Simulation summary

formula; symmetry; method; d_min(Se–first shell) [Å]; first-shell Se bond distance (max.) [Å]
Hf₂Sn₃Se₁₀; C2/m; r2SCAN+D3(BJ); 2.664; 2.751
HfSn₄S₈Se₂; C2/m; r2SCAN+D3(BJ); 2.666; 2.694
Mg₄Zn₃CdSe₈; C2; DFT-HSE06; 2.466; 2.637
Nb₂Se₃; P2₁/m; DFT-r2SCAN; 2.515; 3.032